Calculated properties

Ir3Co (space group I4/mmm) by DFT-PBEsol → maximum local magnetic moment 1.02 μB, magnetic polarization J 0.00 T, absolute spin polarisation at the Fermi level 0.00 %, energy gain of the FM state over the most stable alternative spin configuration -4 meV per magnetic atom
InPt (010) surface (space group C2/m) by DFT-r2SCAN → surface energy γ 1.1 J/m2
InMg2PN4 (space group Pmn2_1) by the RPA on the volume (on r2SCAN's orbitals) → RPA equilibrium volume 11.90 A^3/atom
Co2Ge (space group Pnma), compare: mixture by DFT-PBEsol → PBEsol equilibrium volume 11.08 A^3/atom, PBEsol formation energy -0.207 eV per atom, largest atomic magnetic moment calculated with the PBEsol functional 0.51 μB
RhMg2H4 (011) surface (space group Immm) by DFT-r2SCAN → E_vac − E_F 3.4 eV
Zn3SeS2 (space group Cc) by the RPA on the bulk modulus (on r2SCAN's orbitals) → RPA bulk modulus 74.3 GPa
antifluorite Na2O by AFQMC on cohesion (with the RPA's size correction) → auxiliary-field QMC cohesive energy E_coh 3.07 eV per atom, correlation fraction of the cohesive energy (E_coh^corr/E_coh) 46.1 %; vs lab value: cohesive energy = 881 kJ/mol (atomization energy of the solid, per formula unit)
Sc2Ir (space group Fd-3m), (311) surface by DFT-r2SCAN → surface energy γ 1.6 J/m2
Na3AlTe3 (space group P21/c) by r2SCAN+rVV10 → E_f -1.0 eV per atom
CoSmAsO (space group P4/nmm) by DFT-r2SCAN → E_f -2.0 eV per atom
Hf2P (space group I4/mcm) by DFT-r2SCAN → net magnetization 0.0 μB/atom
SnBeCu2Te4 (space group I-4) by DFT-r2SCAN → atomic volume 27 A^3/atom